intermetallic ScNbRh2 [P4/mmm]; r2SCAN; states at the Fermi level per eV per atom of its element (Sc 3d): 0.31; states at the Fermi level per eV per atom of its element (Nb 4d): 1.37; states at the Fermi level per eV per atom of its element (Rh 4d): 0.46
intermetallic Ag5Zn3 [Cmmm]; r2SCAN; states at the Fermi level per eV per atom of its element (Ag 4d): 0.038; states at the Fermi level per eV per atom of its element (Zn 3d): 0.004
1T-ZrTe2 [P-3m1]; r2SCAN+rVV10; states at the Fermi level per eV per atom of its element (Zr 4d): 0.32; states at the Fermi level per eV per atom of its element (Te 5s): 0.003; states at the Fermi level per eV per atom of its element (Te 5p): 0.13
LaEuIr2B2N2 [P4mm]; r2SCAN; states at the Fermi level per eV per atom of its element (La 5d): 0.13; states at the Fermi level per eV per atom of its element (La 4f): 0.033; states at the Fermi level per eV per atom of its element (Eu 5d): 0.13; states at the Fermi level per eV per atom of its element (Eu 4f): 3.08; states at the Fermi level per eV per atom of its element (Ir 5d): 0.35; states at the Fermi level per eV per atom of its element (B 2p): 0.13
intermetallic CaCu4Ga [Cmmm]; r2SCAN; states at the Fermi level per eV per atom of its element (Ca 3d): 0.43; states at the Fermi level per eV per atom of its element (Cu 3d): 0.11; states at the Fermi level per eV per atom of its element (Ga 4s): 0.059; states at the Fermi level per eV per atom of its element (Ga 4p): 0.71
HfTa3Fe8 [R3m]; r2SCAN; states at the Fermi level per eV per atom of its element (Hf 5d): 0.56; states at the Fermi level per eV per atom of its element (Ta 5d): 1.50; states at the Fermi level per eV per atom of its element (Fe 3d): 0.56
intermetallic Mg8Pt2Au [C2/m]; r2SCAN; states at the Fermi level per eV per atom of its element (Pt 5d): 0.13; states at the Fermi level per eV per atom of its element (Au 5d): 0.041
yttrium titanium arsenide YTiAs2 [R-3m]; r2SCAN; states at the Fermi level per eV per atom of its element (Y 4d): 0.22; states at the Fermi level per eV per atom of its element (Ti 3d): 1.01; states at the Fermi level per eV per atom of its element (As 4s): 0.004; states at the Fermi level per eV per atom of its element (As 4p): 0.11
intermetallic Sr2Pt3AgBi4 [P-4m2]; r2SCAN+rVV10; states at the Fermi level per eV per atom of its element (Sr 4d): 0.23; states at the Fermi level per eV per atom of its element (Pt 5d): 0.25; states at the Fermi level per eV per atom of its element (Ag 4d): 0.052; states at the Fermi level per eV per atom of its element (Bi 6s): 0.045; states at the Fermi level per eV per atom of its element (Bi 6p): 0.37
calcium scandium hafnium nitride CaScHf2N4 [Imma]; r2SCAN; states at the Fermi level per eV per atom of its element (Ca 3d): 0.11; states at the Fermi level per eV per atom of its element (Sc 3d): 0.34; states at the Fermi level per eV per atom of its element (Hf 5d): 0.24; states at the Fermi level per eV per atom of its element (N 2p): 0.051
Zr2SeS2 [C2/c]; r2SCAN; states at the Fermi level per eV per atom of its element (Zr 4d): 0.95; states at the Fermi level per eV per atom of its element (Se 4p): 0.14; states at the Fermi level per eV per atom of its element (S 3p): 0.11
intermetallic Mg2Ag3In [C2/c]; r2SCAN; states at the Fermi level per eV per atom of its element (Ag 4d): 0.033; states at the Fermi level per eV per atom of its element (In 5s): 0.092; states at the Fermi level per eV per atom of its element (In 5p): 0.35
intermetallic Ba3ZnGa [Cmcm]; r2SCAN+rVV10; states at the Fermi level per eV per atom of its element (Ba 5d): 0.59; states at the Fermi level per eV per atom of its element (Zn 3d): 0.006; states at the Fermi level per eV per atom of its element (Ga 4s): 0.020; states at the Fermi level per eV per atom of its element (Ga 4p): 0.70
silver nickel vanadium selenide AgNi2VSe4 [P-42m]; r2SCAN; states at the Fermi level per eV per atom of its element (Ag 4d): 0.036; states at the Fermi level per eV per atom of its element (Ni 3d): 0.97; states at the Fermi level per eV per atom of its element (V 3d): 0.50; states at the Fermi level per eV per atom of its element (Se 4p): 0.20
intermetallic YNi2Al2 [P4/nmm]; r2SCAN; states at the Fermi level per eV per atom of its element (Y 4d): 0.94; states at the Fermi level per eV per atom of its element (Ni 3d): 0.65; states at the Fermi level per eV per atom of its element (Al 3p): 0.54
calcium copper germanide Ca3Cu4Ge4 [Immm]; r2SCAN; states at the Fermi level per eV per atom of its element (Ca 3d): 0.31; states at the Fermi level per eV per atom of its element (Cu 3d): 0.14; states at the Fermi level per eV per atom of its element (Ge 4s): 0.025; states at the Fermi level per eV per atom of its element (Ge 4p): 0.53